DFT results

| Compound | Space group | Case | measured | Theory | Result |
|---|---|---|---|---|---|
| cotunnite (lead(II) chloride) | - | - | band gap = 4.88 eV (orthorhombic, 298 K), density = 5.8 g/cm³ (cotunnite, 298 K) | HSEsol | calculated min. direct gap 4.89 eV; theoretical density 5.97 g/cm³; ΔE vs. competing phases -673 meV atom⁻¹ |
| perovskite calcium zirconium sulfide | - | - | - | r²SCAN | heat of formation -2.04 eV per atom |
| CoUO4 | Imma | - | - | r2SCAN+U | heat of formation -2.56 eV per atom |
| SrRhPd4As3 | Cmcm | - | - | r²SCAN | heat of formation -0.65 eV per atom |
| U2AsP | R-3m | - | - | r2SCAN+rVV10 | largest atomic magnetic moment 2.25 μB; μ_0M_s 0.00 T; abs((N_↑ − N_↓)/(N_↑ + N_↓)) at E_F 0.0 %; energetic preference for ferromagnetism over the lowest-lying alternative ordering -14 meV per magnetic atom |
| TlAgCdSe2 | P-3m1 | - | - | r2SCAN+rVV10 | calculated min. direct gap 0.20 eV |
| LaPtAg2 | Cmcm | - | - | PBE | heat of formation -0.53 eV per atom |
| WMoCl6 | P-31c | - | - | r2SCAN+U+rVV10 | calculated energy band gap 3.45 eV |
| La2Ru3Ga | R-3m | - | - | PBEsol | heat of formation -0.28 eV per atom |
| RbKBe2V2O8 | P-3m1 | - | - | r2SCAN+rVV10 | net magnetic moment μ 0.00 μ_B/atom |
| Rb2MnBr6 | Fm-3m | - | - | r2SCAN+U | heat of formation -1.32 eV per atom |
| Sb2O3 | Cmme | - | Sb2O3 (phase not stated): formation enthalpy = -168.4 kcal/mol (298 K) | PBE | heat of formation -1.25 eV per atom |
| brannerite-type MnV2O6 | C2/m | double counting: following, kelvin: 600 | - | PBEsol+DMFT at 600 K | DMFT magnetic-ion character of the band-edge states (lesser of the two edge values, 0 if there is no gap or a broad band defines it) 1 %; average long-lived magnetic moment of the Mn atoms from DMFT 4.8 μB |
| InSiI5 | P21/m | - | - | r2SCAN+rVV10 | heat of formation -0.45 eV per atom |
| ZrMn6Sn6 | P6/mmm | - | - | PBE | net magnetic moment μ 0.00 μ_B/atom |
| RbXeBr3 | P213 | - | - | r2SCAN+rVV10 | calculated energy band gap 2.60 eV |
| K3LuBr6 | C2/c | - | - | r2SCAN+rVV10 | theoretical density 3.80 g/cm³; ΔE vs. competing phases 24 meV atom⁻¹; cohesive energy of the solid 3.65 eV per atom |
| RbFe2S3 | Cmcm | - | - | HSE06 | calculated min. direct gap 2.48 eV |
| KSbS2 | Cc | - | - | r2SCAN+rVV10 | maximum IR mode intensity 245 km/mol per formula unit; volume-normalised total infrared band strength 11.88 km/mol per Å³; fraction of the total IR intensity in the strongest line 18 %; maximum phonon frequency ω_max at the Gamma point (no NAC) 351 1/cm |
| Mg3Co5B2 | Pbam | - | - | r²SCAN | theoretical density 5.60 g/cm³; ΔE vs. competing phases 82 meV atom⁻¹; cohesive energy of the solid 4.16 eV per atom; total density of states (TDOS) at E_F 0.38 per eV per atom |
| ThI2Cl2 | I41md | - | - | r2SCAN+rVV10 | calculated energy band gap 2.73 eV |
| Ta3Ni2Si | Fd-3m | - | - | r2SCAN+rVV10 | net magnetic moment μ 0.00 μ_B/atom |
| Fe2As (diiron arsenide) | P-62m | - | - | PBE | heat of formation -0.06 eV per atom |
| GdBiAl2O6 | R3 | - | - | r²SCAN | heat of formation -2.90 eV per atom |